Computed values

At the ωB97X-D3(BJ) level, the transition state of the gas-phase reaction SiCl3(CH2CH2CH3) + Si(OH)3(Si(OH)3) → Si(OH)3(SiCl2(CH2CH2CH3)) + SiCl(OH)3 (singlet path; second reactant: a molecular model of an oxygen vacancy, which is an Si-Si bond; surface modeled: silica) (remark: another of the model's groups binds in the highest saddle, which may lie too low) shows a magnitude of the imaginary wavenumber of 62 cm^-1, a Si···Si separation in the additional bonding interaction between the two reactants of 2.58 angstrom, a Si–Si Mayer bond order (additional bond between the reactants) of 0.48, a r(Cl–H) for the extra bond linking the two reactants of 2.11 angstrom, a Cl-H MBO (additional reactant–reactant bond) of 0.13 and a Hirshfeld partial charge summed over the first reactant's atoms of -0.27 e. According to ωB97X-D3(BJ), the transition state of the gas-phase oxidative addition MoCp2 + SiH2Cl2 → MoH(SiHCl2)Cp2 (triplet path) has a magnitude of the imaginary wavenumber of 225 cm^-1, a r(C–Si) for the extra bond linking the two reactants of 2.80 angstrom, a C-Si MBO (additional reactant–reactant bond) of 0.12, a Hirshfeld partial charge summed over the first reactant's atoms of 0.37 e and a net spin population (α − β) on the first reactant moiety of 1.82. According to ωB97X-V, the TS of the addition reaction MoOF₄(g) + NH₃(g) → Mo(NH₂)(OH)F₄(g) (singlet path) has a magnitude of the imaginary wavenumber of 1114 cm^-1 and a Hirshfeld partial charge summed over the first reactant's atoms of -0.07 e. At the ωB97X-D3(BJ) level, the SiH₂Cl₂ + SiHCl₃ → SiH₂ClSiCl₃ + HCl silylation transition state in the gas phase (singlet path) shows a magnitude of the imaginary wavenumber of 1000 cm^-1, a r(Si–H) for the extra bond linking the two reactants of 1.69 angstrom, a Si-H MBO (additional reactant–reactant bond) of 0.27, a r(Cl–Si) for the extra bond linking the two reactants of 3.41 angstrom, a Cl-Si MBO (additional reactant–reactant bond) of 0.12 and a Hirshfeld partial charge summed over the first reactant's atoms of -0.14 e. According to ωB97X-D3(BJ), the saddle point for the gas-phase HfI₄ + N₂H₄ → Hf(NH₂NH)I₃ + HI protonolysis reaction (singlet path) has a magnitude of the imaginary wavenumber of 512 cm^-1 and a Hirshfeld partial charge summed over the first reactant's atoms of -0.18 e. According to ωB97X-D3(BJ), the transition state for gas-phase ligand exchange between BCl₃ and Al(CH₃)₃ to give BCl₂CH₃ and Al(CH₃)₂Cl (singlet path) has a magnitude of the imaginary wavenumber of 279 cm^-1 and a Hirshfeld partial charge summed over the first reactant's atoms of 0.11 e. According to ωB97X-D3(BJ), the transition state of the gas-phase ligand exchange WCl6 + SiH3N(CH3)2 → W(N(CH3)2)Cl5 + SiH3Cl (singlet path) has a magnitude of the imaginary wavenumber of 136 cm^-1 and a Hirshfeld partial charge summed over the first reactant's atoms of 0.04 e. According to ωB97X-D3(BJ), the transition state of the gas-phase protolysis Mo(CH2CHCH2)Cp(CO)2 + HCl → Mo(CH2CHCH2)Cl(CO)2 + CpH (singlet path) has a magnitude of the imaginary wavenumber of 264 cm^-1 and a Hirshfeld partial charge summed over the first reactant's atoms of 0.49 e. At the ωB97X-D3(BJ) level, the abstraction TS for CoCl₂(g) + CH₃(g) → CoCl(g) + CH₃Cl(g) (triplet path) shows a magnitude of the imaginary wavenumber of 562 cm^-1, a r(Co–C) for the extra bond linking the two reactants of 1.99 angstrom, a Co-C MBO (additional reactant–reactant bond) of 0.58, a r(Co–H) for the extra bond linking the two reactants of 1.77 angstrom, a Co-H MBO (additional reactant–reactant bond) of 0.24 and a Hirshfeld partial charge summed over the first reactant's atoms of -0.19 e. According to ωB97X-D3(BJ), the transition state of the gas-phase oxidative addition Pt(CH3)2(cod) + NH3 → PtH(CH3)2(NH2)(cod) (singlet path; cod: 1,5-cyclooctadiene) has a magnitude of the imaginary wavenumber of 1051 cm^-1 and a Hirshfeld partial charge summed over the first reactant's atoms of 0.13 e. According to ωB97X-D3(BJ), the transition state for gas-phase ligand exchange between WCl₅ and Si₂H₆ to give WHCl₄ and SiH₃SiH₂Cl (doublet path) has a magnitude of the imaginary wavenumber of 137 cm^-1, a r(W–Si) for the extra bond linking the two reactants of 3.12 angstrom, a W-Si MBO (additional reactant–reactant bond) of 0.18, a Hirshfeld partial charge summed over the first reactant's atoms of -0.02 e and a net spin population (α − β) on the first reactant moiety of 1.00. At the ωB97X-D3(BJ) level, the InCl₃ + Si₂H₆ → In(SiH₃)Cl₂ + SiH₃Cl silylation transition state in the gas phase (singlet path) shows a magnitude of the imaginary wavenumber of 246 cm^-1, a r(In–Si) for the extra bond linking the two reactants of 2.90 angstrom, an In-Si MBO (additional reactant–reactant bond) of 0.23 and a Hirshfeld partial charge summed over the first reactant's atoms of -0.18 e. At the ωB97X-D3(BJ) level, the transition-state structure for vapor-phase formation of H₂ and SiF(OSiH₃)₃ from HF and SiH(OSiH₃)₃ (singlet path; second reactant: a molecular model of a hydride; surface modeled: silica) shows a magnitude of the imaginary wavenumber of 944 cm^-1, a r(H–Si) for the extra bond linking the two reactants of 1.79 angstrom, a H-Si MBO (additional reactant–reactant bond) of 0.21 and a Hirshfeld partial charge summed over the first reactant's atoms of -0.07 e. At the ωB97X-D3(BJ) level, the transition state for gas-phase ligand exchange between Co(CH₂CHCH₂)(CO)₃ and SiH₂Cl₂ to give CoCl(CO)₃ and SiH₂ClCH₂CHCH₂ (singlet path) shows a magnitude of the imaginary wavenumber of 129 cm^-1 and a Hirshfeld partial charge summed over the first reactant's atoms of 0.46 e. At the ωB97X-D3(BJ) level, the abstraction transition state of WO₂Cl₂(g) + H(g) → WO₂Cl(g) + HCl(g) (doublet path) shows a magnitude of the imaginary wavenumber of 552 cm^-1, a r(W–H) for the extra bond linking the two reactants of 2.09 angstrom, a W-H MBO (additional reactant–reactant bond) of 0.28, a Hirshfeld partial charge summed over the first reactant's atoms of -0.11 e and a net spin population (α − β) on the first reactant moiety of 0.92. At the ωB97X-D3(BJ) level, the transition state of the gas-phase oxidative addition NbCp(CO)3 + Si2H6 → Nb(SiH3)2Cp(CO)3 (singlet path) shows a magnitude of the imaginary wavenumber of 338 cm^-1 and a Hirshfeld partial charge summed over the first reactant's atoms of 0.07 e.